We ran PBEsol+D3(BJ) on ordered AlSb₀.₂₅As₀.₇₅ (space group No. 215) and found that its hole mass (harmonic mean over directions) is 0.208 m_e, its shear modulus (Hill average) is 36.22 GPa, its Young's modulus (Hill average) is 92.87 GPa, its elastic constant C11 is 103.3 GPa and its elastic constant C12 is 54.76 GPa.

When PbGeO₂ (space group No. 8) (under 8 GPa pressure) is calculated with rev-vdW-DF2 (remark: doubtful), the hole mass (harmonic mean over directions) is 2.063 m_e.

When SnZrO3 (space group P4mm) is calculated with r²SCAN, the hole mass (harmonic mean over directions) is 0.546 m_e.

When BiY₃O₄Se₂ (space group No. 38) (-0.5% biaxial strain parallel to (010)) is calculated with r2SCAN+rVV10, the hole mass (harmonic mean over directions) is 0.644 m_e, the energy relative to the unstrained cell is 0.694 meV/atom and the mean in-plane stress, positive in tension is -0.940 GPa.

We ran GGA-PBE on Ge₂HfSnO₆ (space group No. 123) (remark: doubtful) and found that its hole mass (harmonic mean over directions) is 1.618 m_e.

When Zr₂HfSiO₈ (space group No. 82) (under 20 GPa pressure) is calculated with GGA-PBEsol, the hole mass (harmonic mean over directions) is 1.904 m_e.

We ran GGA-PBE on SnSiC2 (space group P-4m2) and found that its hole mass (harmonic mean over directions) is 0.365 m_e.

When Ga2Al3As5 (space group I-4m2) (+1.6% biaxial strain in the (001) plane, other dimensions held) is calculated with GGA-PBE, the hole mass (harmonic mean over directions) is 0.143 m_e, the energy relative to the unstrained cell is 5.207 meV/atom and the mean in-plane stress, positive in tension is 2.210 GPa.

When ordered Sn₀.₇₅Ge₀.₂₅O (space group No. 12) is calculated with rev-vdW-DF2, the hole mass (harmonic mean over directions) is 1.507 m_e.

We ran GGA-PBE on PbB₂SnO₆ (space group No. 148) and found that its hole mass (harmonic mean over directions) is 1.931 m_e.

When NaI (space group Fm-3m) (-1.5% uniaxial strain along [111]) is calculated with GGA-PBE, the hole mass (harmonic mean over directions) is 0.790 m_e.

We ran r2SCAN+rVV10 on Pb₂ScSbO₆ (space group No. 123) (+2.4% biaxial strain parallel to (100)) and found that its hole mass (harmonic mean over directions) is 0.612 m_e, its energy relative to the unstrained cell is 13.93 meV/atom and its mean in-plane stress, positive in tension is 6.750 GPa.